r²SCAN+rVV10 gives aniline adsorbed on AlN(0001), with OH on three in four of the top Al atoms and H2O on the rest (molecular adsorption, coverage 1.00 nm⁻²) (remark: the slab has an unscreened polarization field; the surface is metastable, as it has a lower form) a shortest donor-H-to-acceptor distance in O-H···N hydrogen bonds from the surface of 1.54 Å, a largest adsorption-induced change in C-N bond length of 0.029 Å and a largest adsorption-induced change in N-H bond length of 0.017 Å.
r²SCAN+rVV10 predicts that EtSH adsorbed on hydroxylated MgO(111), with 13.1 bridging OH per nm² (coverage 1.09 per nm², intact) has a closest H···O hydrogen-bonding contact, adsorbate S-H as donor of 2.24 Å and a largest adsorption-induced change in S-H bond length of 0.012 Å.